Calculated properties

## bare W(110) slab, reaction [C4H9S]* + SiH(NMe2)3 → NMe2* + [C4H9S]SiH(NMe2)2 (SiH(NMe2)3 = tris(dimethylamino)silane) at a full inhibitor layer of butanethiol (bound by BuSH → C4H9S* + ½ H2; 6.1 per nm²), less one molecule per cell,, lateral cell area 1.48 nm², under 10 Pa of gas
transition-state theory on rev-vdW-DF2//r²SCAN+rVV10 results
remark: not checked against measurements; from a constrained structure, not a true saddle; the final products' energy is unknown; the reference layer relaxed to a lower form; with estimated vibrations
log10 of the net rate per site in s⁻¹, ignoring competing reactions (150 °C): -54.9
log10 of the net rate per site in s⁻¹, ignoring competing reactions (250 °C): -45.2
log10 of the net rate per site in s⁻¹, ignoring competing reactions (350 °C): -38.6

## TiN(111) fully covered by F atoms sitting where the next N layer would be, reaction F* + MoO2Cl2 → MoO2FCl2* (bound by one of its O in the place of that F), 0.93 nm² surface unit cell
optB88-vdW//r²SCAN+rVV10 results
remark: not checked against measurements; other bonds change too
reaction energy (from the separated reactants to the adsorbed products): -1.19 eV

## amorphous HfO$_2$ surface with an OH density of 6.7 nm⁻², reaction O-[C3H9Si]* + ZrCl4 → O-ZrCl3* + [C3H9Si]Cl at a full inhibitor layer of (dimethylamino)trimethylsilane (bound by SiMe3(NMe2) + H* → SiC3H9* + C2H7N; 2.5 per nm²), less one molecule per cell,, lateral cell area 1.19 nm², under 10 Pa of gas
transition-state theory on HSE06-D3(BJ)//r²SCAN+rVV10 results
remark: not checked against measurements; one patch of a glass that a learned potential made; with estimated vibrations
log10 of the rate constant of the reaction from the adsorbed state in s⁻¹ (250 °C): -9.7

## hydrogen-passivated Si$_{0.5}$Ge$_{0.5}$(100)-(2×1) surface with a single H on every dimer atom, reaction Ge-H* + SiCl4 → Ge-SiCl3* + HCl, 1.22 nm² surface unit cell
HSE06-D3(BJ)//r²SCAN+rVV10 results
remark: not checked against measurements; one random arrangement of the alloy; other bonds change too
reaction energy (from the separated reactants to the adsorbed products): -0.17 eV
reaction energy (from the separated reactants to the separated products): 0.03 eV
desorption energy of the gaseous product: 0.19 eV